TiGe<sub>3</sub>O<sub>8</sub> (#44) was studied in MACE-MPA-0 (machine-learned potential) (remark: doubtful: the cell and its end members may not have kept one structure), where its energy relative to the composition-weighted average of TiO<sub>2</sub> and GeO<sub>2</sub> in their I4/mmm forms equals 94.85 meV per atom.